DFT results

* fresnoite-type O8Rb2V3: r²SCAN calculated Eg (direct) 1.25 eV
* Cs2Se (Pnma): HSE06+D3 calculated Eg (direct) 3.05 eV, mass density 4.64 g/cm3, E_hull (compound itself excluded from the hull) -173 meV per atom; vs experimental value: Cs2Se (phase not stated): density 4.39 g/cm³ (pycnometric)
* (001)-oriented CuMg3Sc4 surface (P4/mmm, tetragonal): r2SCAN+rVV10 γ_surf 1.14 J m⁻²
* Ag2MgSr2 (C2/c, monoclinic): r²SCAN ΔEf -0.25 eV atom⁻¹
* YNiIn2 (Cmcm): r2SCAN+rVV10 ΔEf -0.55 eV atom⁻¹
* (102)-oriented BeSe4Zn3 surface (I-42m, tetragonal): r²SCAN γ_surf 0.44 J m⁻²
* CaSnSr (Pnma, orthorhombic), temperature: 300, bands: hse06, carriers: electrons, doping: 19: r2SCAN's bands fitted to HSE06's (with spin-orbit coupling) HSE06+SOC band gap of the bands used 0.64 eV
* O3Pr3Sb (C2/m, monoclinic): r2SCAN+rVV10 (remark: 4f moments left out) magnetization M 0.00 μ_B/atom
* AlInS3 (P61, hexagonal): r2SCAN+rVV10 mass density 3.40 g/cm3, E_hull (compound itself excluded from the hull) 4 meV per atom, cohesive energy 4.14 eV atom⁻¹
* Nb5Se4 (I4/m, tetragonal): r2SCAN+rVV10 ħω_p,a 2.80 eV, ωp,b 2.80 eV, plasma frequency for light polarized along c 3.68 eV, intraband plasma frequency maximised over crystal directions 3.68 eV
* V4Zn5 (I4/mmm, tetragonal): r²SCAN highest magnetic moment on any atom 0.83 μB, saturation magnetisation μ_0M_s 0.00 T, abs(P(EF)) 0.00 %, ferromagnetic stabilization energy relative to the lowest competing magnetic order -5 meV per magnetic atom
* AsCdP (Pna21, orthorhombic): r²SCAN electronic contribution to the dielectric constant from r2SCAN 9.66